First-principles data

SnTiO2Se [Pmm2]; SevenNet-0 (machine-learned potential) (remark: doubtful: it relaxed to a cell whose proportions differ from the given one's by over 8%); lowest zone-centre optic mode frequency (negative when imaginary) -121.2 1/cm
ordered In0.6Ga0.4N [Cm]; GFN1-xTB (tight binding); lowest zone-centre optic mode frequency (negative when imaginary) 72.76 1/cm
Sr2PdO3 [Immm], +2% uniaxial strain along [001]; r2SCAN; lowest zone-centre optic mode frequency (negative when imaginary) -123.8 1/cm
InTe [C2/m], -4.5% biaxial strain in (001), no Poisson relaxation; PBE+D3(BJ); lowest zone-centre optic mode frequency (negative when imaginary) 42.56 1/cm
ZB InP, [111] axis strained uniaxially by -1%; PBE+D3(BJ); lowest zone-centre optic mode frequency (negative when imaginary) 300.6 1/cm
Zr3Si5C8 [P3m1]; PBE; lowest zone-centre optic mode frequency (negative when imaginary) -26.81 1/cm
NaCl-type NaBr, +4.5% biaxial strain in (001), no Poisson relaxation; PET-OMat-S (machine-learned potential); lowest zone-centre optic mode frequency (negative when imaginary) 73.23 1/cm
Si3Ge2Sn [P3m1], +3.6% biaxial strain parallel to (0001); PET-OMat-S (machine-learned potential); lowest zone-centre optic mode frequency (negative when imaginary) 53.84 1/cm
AgAu3O2 [R-3m], +0.75% biaxial strain parallel to (0001); PBEsol; lowest zone-centre optic mode frequency (negative when imaginary) 58.08 1/cm
Th2Fe17 [R-3m]; MACE-MPA-0 (machine-learned potential); lowest zone-centre optic mode frequency (negative when imaginary) 52.97 1/cm
ReO3-type WO3; PBE; lowest zone-centre optic mode frequency (negative when imaginary) -276.4 1/cm
Ba2LaTaO6 [R-3], +4.5% biaxial strain in (0001), no Poisson relaxation; PBE; lowest zone-centre optic mode frequency (negative when imaginary) 39.36 1/cm
Al3AsSb2 [Imm2]; r2SCAN; lowest zone-centre optic mode frequency (negative when imaginary) 72.05 1/cm
Ge2PbC3 [P3m1]; MACE-MPA-0 (machine-learned potential) (remark: doubtful: it relaxed to a cell whose proportions differ from the given one's by over 8%); lowest zone-centre optic mode frequency (negative when imaginary) 56.77 1/cm
Y3Sc4N7 [R-3m], R-3m ordering, 43% unlike pairs; PBEsol; lowest zone-centre optic mode frequency (negative when imaginary) 81.48 1/cm
Cu2CdSnO4 [C2/m]; MACE-MPA-0+D3(BJ) (machine-learned potential); lowest zone-centre optic mode frequency (negative when imaginary) 70.45 1/cm
Zn2SeTe [P3m1]; SevenNet-0 (machine-learned potential); lowest zone-centre optic mode frequency (negative when imaginary) 44.06 1/cm
ZrCl4 [P2/c], [100] axis strained uniaxially by +2.4%; PBE+D3(BJ); lowest zone-centre optic mode frequency (negative when imaginary) 37.02 1/cm; average ε∞ 3.334; n∞ (orientational average) 1.826
Ga [Cmce], +0.5% biaxial strain parallel to (100); PBEsol (remark: doubtful: the k-mesh, or the interpolation on it, may be too coarse); lowest zone-centre optic mode frequency (negative when imaginary) 71.03 1/cm
Na3SbS4 [I-43m], +6.75% shear strain between [001] and [110]; PBEsol; lowest zone-centre optic mode frequency (negative when imaginary) 62.04 1/cm; average ε∞ 5.086; n∞ (orientational average) 2.255
K3As [Fm-3m]; PBEsol; lowest zone-centre optic mode frequency (negative when imaginary) 65.86 1/cm
Mg2ZnO3 [P-3m1], -1.5% uniaxial strain along [0001], other dimensions held; PBEsol; lowest zone-centre optic mode frequency (negative when imaginary) 150.1 1/cm; average ε∞ 3.692; n∞ (orientational average) 1.922; Δn (ne − no) -0.029
Pb2MgSe2Te [P-3m1], [0001] axis strained uniaxially by +2.4%; r2SCAN; lowest zone-centre optic mode frequency (negative when imaginary) 38.32 1/cm
GaB3N3P [Pmm2]; PET-OMat-S+D3(BJ) (machine-learned potential); lowest zone-centre optic mode frequency (negative when imaginary) 26.33 1/cm
RePtS4 [P2/m]; LDA; lowest zone-centre optic mode frequency (negative when imaginary) 102.7 1/cm
Ni2VSb [Fm-3m]; PBE; lowest zone-centre optic mode frequency (negative when imaginary) 102.9 1/cm
CdMg5Se6 [P3m1]; PBEsol; lowest zone-centre optic mode frequency (negative when imaginary) 25.65 1/cm; average ε∞ 5.108; n∞ (orientational average) 2.260
TiO2 [P3_221], lattice parameters set to SnO2 values; PBEsol; lowest zone-centre optic mode frequency (negative when imaginary) 96.13 1/cm; average ε∞ 3.982; n∞ (orientational average) 1.996; Δn (ne − no) 0.140; vs lab value: unstrained TiO2 (phase not stated): refractive index = 2.45 (at 4300 nm), size of the birefringence = 0.287 (single crystal); unstrained TiO2 (rutile, P42/mnm): electronic permittivity = 7 (single crystal, direction not clearly stated)
L12 Pd3Au [Pm-3m], -2% biaxial strain in the (110) plane; r2SCAN; lowest zone-centre optic mode frequency (negative when imaginary) 119.0 1/cm
KCdSb [P4/nmm], +3% biaxial strain parallel to (001); PBEsol; lowest zone-centre optic mode frequency (negative when imaginary) 40.73 1/cm
TiWAl4 [F222]; EAM (force field); lowest zone-centre optic mode frequency (negative when imaginary) 16.66 1/cm
InAlPAs [R3m], +2% biaxial strain parallel to (0001); PBEsol; lowest zone-centre optic mode frequency (negative when imaginary) 68.19 1/cm